Simulation summary

We ran a hydrogen-like model (on r2SCAN's band mass) on a cobalt interstitial defect (Co_{i}) in cubic TiSrO3 (#221) (remark: a hydrogen-like estimate) and found that its donor level below the CBM is 0.00 eV.
When CuN3 (I41/amd) is calculated with DFT-HSE06, the hole Fermi surface complexity factor (HSE06) is 2.1, the smallest principal hole effective mass (HSE06) is 0.49 m₀, the largest principal hole effective mass (HSE06) is 1.13 m₀, the HSE06 minimum direct VB1–VB2 splitting near the VBM is 0.00 eV, the assured HSE06 complexity factor for holes is 2.1 and the assured hole density-of-states effective mass (HSE06) is 1.29 m₀.
When the V-Mn-Al compound V2Mn4Al3 (#164) is calculated with DFT-r2SCAN, the ΔE for the lowest-energy site swap of two unlike atoms is 0.15 eV.
When the La-Zn-Al compound La2Zn5Al (#63) (compare: elements) is calculated with BEEF-vdW, the E_f (BEEF-vdW) is -0.376 eV per atom and the BEEF-vdW ensemble standard deviation of the formation energy is 0.048 eV per atom.
When the titanium niobium nitride Ti4NbN4 (#87) is calculated with DFT-r2SCAN, the volume per atom is 11 Å³ per atom.
When inverse perovskite InSc3N is calculated with revTPSS, the enthalpy of formation is -1.2 eV per atom.
We ran optB86b-vdW on 1T-ZrS2 and found that its magnetic moment per atom is 0.0 μB per atom.
We ran r2SCAN+rVV10 on the lithium zinc gallium selenide LiZn2GaSe4 (#82) and found that its mass per unit volume is 4.82 g/cm^3 and its cohesive energy is 3.27 eV per atom.
We ran DFT-r2SCAN on the (110) face of lithium titanium cobalt silicide LiTiCoSi (#216) (remark: on (110), next to Co, Si and Ti) and found that its DFT-r2SCAN energy of side-by-side H2 dissociation products is -1.97 eV.
We ran DFT-r2SCAN on rock-salt CaS and found that its mass per unit volume is 2.60 g/cm^3, its decomposition energy ΔEd (compound minus competing phases) is -399 meV atom⁻¹ and its cohesive energy is 4.98 eV per atom. Experiment gives it a density of 2.58 g/cm³ (oldhamite, 298 K) and a cohesive energy of 224.1 kcal/mol (experimental atomization energy per formula unit).
When a Na2Te4O9(010) slab (#2) is calculated with band alignment in G0W0 (on r2SCAN's bands), the IP (G0W0) is 7.34 eV and the EA (G0W0, most stable surface) is 2.53 eV.
When the potassium copper tantalum selenide K2CuTaSe4 (#70) is calculated with DD-r2SCANH with spin-orbit coupling, the bandgap difference (lowest direct − fundamental, DD-r2SCANH) is 0.07 eV.
When ZnAl2GeN4 (I-42m) is calculated with DFT-r2SCAN, the electron effective mass is 0.28 m₀.
We ran r2SCAN+rVV10 on the titanium tin oxide Ti4SnO10 (#136) and found that its enthalpy of formation is -3.1 eV per atom.
We ran DFT-r2SCAN on the calcium phosphide Ca5P8 (#12) and found that its enthalpy of formation is -1.1 eV per atom.
When the calcium lanthanum antimonide CaLa2Sb2 (#139) is calculated with DFT-r2SCAN, the mass per unit volume is 5.54 g/cm^3, the decomposition energy ΔEd (compound minus competing phases) is 31 meV atom⁻¹, the cohesive energy is 4.24 eV per atom and the DOS at the Fermi level is 0.52 per eV per atom.